DFT results

| Compound | Case | Theory | Remark | Barrier to permeation (highest point of the easiest path through the glass, relative to the free gas) [eV] | Barrier to diffusion (highest point of the easiest path through the glass, relative to the lowest site) [eV] | Zero-point correction to the barrier to permeation [eV] |
|---|---|---|---|---|---|---|
| SiOCN (amorphous, 11 at% H, model formula Si40O40N18C10H14) | one H2 molecule, at the bottleneck of a single glass model, ring made of 9 Si, 6 N and 3 O, centered 1.67 Å from the nearest atom of the undeformed glass, closest gas–glass pair H–H at 1.83 Å | r2SCAN+rVV10 | not checked against measurements; the glass is a bond-switching model | 0.23 | 0.37 | 0.13 |